DFT results

Within r²SCAN, HfTiCu3 in P4/nmm is found to have a volume of 14.6 Å³/atom. K3SnSe3 in P21/c was studied in HSE, where its calculated band gap equals 2.58 eV. Ir5Nb4Mg in P4/mmm, No. 123 was studied in r²SCAN, where its shear modulus equals 95.0 GPa, its Young's modulus equals 251 GPa, its Poisson ratio equals 0.32, its density equals 14.4 g/cm³, its hydrostatic bulk modulus equals 231 GPa and its universal anisotropy index equals 0.32. LaPb4Sb3O13 in R3m, No. 160 was studied in r²SCAN, where its electron density of states mass equals 0.40 m_e, its effective density of conduction states at 300 K equals 6.3e+18 per cm³, its distance to the next conduction band equals 1.16 eV, its hole mass equals 14 m_e, its hole density of states mass equals 18 m_e and its effective density of valence states at 300 K equals 1.9e+21 per cm³. Within r²SCAN, CsGaSe2O6 in C2/m, No. 12 is found to have an electrons per atom (filled shells, Cs 5p) of 6.0, a band centre from the valence band top (filled shells, Cs 5p) of -5.78 eV, an electrons per atom (filled shells, Ga 4s) of 0.5, a band centre from the valence band top (filled shells, Ga 4s) of -6.31 eV, an electrons per atom (filled shells, Ga 4p) of 0.8 and a band centre from the valence band top (filled shells, Ga 4p) of -4.44 eV. Y2Bi in I4/mmm was studied in r2SCAN+rVV10, where its field gradient Vzz (Bi) equals 1.90 ×10²¹ V/m², its field gradient's asymmetry (Bi) equals 0.00, its quadrupole coupling size (Bi) equals 19.4 MHz and its highest NQR line (Bi) equals 3.23 MHz. Within r²SCAN, NiHf4As in I422, No. 97 is found to have an elastic constant (C11) of 197 GPa, an elastic constant (C12) of 137 GPa, an elastic constant (C13) of 108 GPa, an elastic constant (C33) of 194 GPa, an elastic constant (C44) of 68.5 GPa and an elastic constant (C66) of 34.7 GPa. La2Ag3Ga4Al in P-4m2 was studied in r²SCAN, where its mean Bader charge (La) equals 1.54 e, its mean Bader charge (Ag) equals -0.77 e, its mean Bader charge (Ga) equals -0.41 e and its mean Bader charge (Al) equals 0.86 e. Within r²SCAN, Na2Cd3P4O14 in P-1, No. 2 is found to have a gap slope with pressure of 65.6 meV/GPa, a calculated gap slope with log volume of -4.85 eV, a calculated least direct gap slope with log volume of -4.85 eV and a hydrostatic bulk modulus of 73.9 GPa. Within r²SCAN, Co3Tb2Si5 in Ibam, No. 72 is found to have a net moment without 4f moments of 0.62 μB per formula unit, a magnetisation without 4f moments of 0.049 T and a spin polarisation at Fermi level percent without 4f moments of -8. Within r2SCAN+rVV10, C11H13BrN2O2S2 in P-1 is found to have a hole mass (at 17° from c) of 3.2 m_e, a hole mass (at 25° from the normal to the bc plane) of 12 m_e and a hole mass (normal to the ac plane) of 48 m_e. Within GW (G₀W₀@r2SCAN), MgAu2F8 in P21/c is found to have a calculated band gap of 6.16 eV. Within r2SCAN+U, CaFe2(PO4)2 in C2/c is found to have a mean Bader basin volume (Ca) of 12.2 Å³, a mean Bader basin volume (Fe) of 10.6 Å³, a mean Bader basin volume (P) of 2.8 Å³ and a mean Bader basin volume (O) of 15.1 Å³. Ca2NbPt3Ge4 in P-4m2 was studied in r²SCAN (remark: metallic, and in good metals electrons carry most of the heat), where its bulk over shear modulus equals 3.57, its longitudinal sound speed equals 4.23 km/s, its transverse sound speed equals 1.91 km/s, its mean sound speed equals 2.15 km/s, its Debye temperature equals 240 K and its minimum lattice thermal conductivity equals 0.63 W/(m K). MnLi2SiO4 in Pc, No. 7 was studied in HSE, where its calculated band gap equals 4.81 eV. La3PdSi2 in Pnma was studied in r²SCAN (remark: metallic, and in good metals electrons carry most of the heat), where its bulk over shear modulus equals 1.95, its longitudinal sound speed equals 4.00 km/s, its transverse sound speed equals 2.20 km/s, its mean sound speed equals 2.46 km/s, its Debye temperature equals 244 K and its minimum lattice thermal conductivity equals 0.52 W/(m K).